At the PBEsol on HSE06 geometries level, Si on the La site next to the O vacancy in A-type lanthanum sesquioxide (charge 0, spin 1/2, on the O site with 4 La at a mean 2.39 Å, about Cs symmetry, nucleus: La with 6 O at 2.33 to 2.83 Å, 3.87 Å from the atom with the most spin) (remark: hardly checked against measurements for such a metal; this charge is never the stable one; the orbital term is left out, and may be large; the isotropic part lacks core polarization) shows an A_iso(¹³⁹La) of 183 MHz and a lanthanum-139 axial hyperfine parameter b (with A∥ = a + 2b) of 7.00 MHz.